Computed values

B2Al5As4Sb3 [R3m, rhombohedral] | DFT (PBEsol) | atomic volume: 22.6 Å³/atom
MnFePtCo [Imm2, orthorhombic], uniaxial strain ε = -2.4% along [100] | DFT (PBEsol) | longest center-to-vertex distance in the Co coordination polyhedron: 2.639 Å | average transverse strain: 0.873 %
Cu2ZnSiTe4 [Aem2, orthorhombic] | DFT (PBEsol) | atomic volume: 26.1 Å³/atom
Mn2Hg5Ga [Pbam, orthorhombic] | DFT (PBEsol) (remark: not the ground state) | E_form: 0.19 eV atom⁻¹
TiNi2B4 [Immm, orthorhombic] | MACE-MPA-0 (machine-learned potential) | VRH shear modulus G: 136.3 GPa | VRH-averaged elastic modulus E: 343.6 GPa | νH: 0.260 | isotropic aggregate VP: 8.353 km/s | speed of sound (shear waves, polycrystal): 4.754 km/s | ΘD (elastic): 780.2 K
Ca5Pt4 [C2/m], +0.75% biaxial strain in the (001) plane | DFT (PBEsol) | atomic volume: 23.5 Å³/atom
Co4Ni3Pt [P2/m, monoclinic] | PBEsol+SOC | electronic DOS in a window of about ±0.2 eV centered on the Fermi energy: 1.143 states/eV per atom | highest spin magnetic moment among all atomic sites: 1.747 Bohr magnetons | magnitude of the largest atomic orbital magnetic moment: 0.073 Bohr magnetons
W3MoO12 [Pmm2, orthorhombic], under biaxial strain of +1% in the (010) plane | LAK | calculated energy band gap: 0.85 eV
HgIn4Sb4Se [R3m], +1.6% uniaxial strain along [11-20] | PET-OMat-S (machine-learned potential) | atomic volume: 35.8 Å³/atom
YMnCoGe2 [I-4m2, tetragonal] | PBEsol+SOC | magnetization M: 0.48 Bohr magnetons per atom
Ga2AlAs2Sb [P3m1, trigonal] | hybrid DFT (HSE06) | effective mass of electrons: 0.07 m0
HfPt3Si4 [Pm, monoclinic] | DFT (PBEsol) | electronic DOS in a window of about ±0.2 eV centered on the Fermi energy: 0.345 states/eV per atom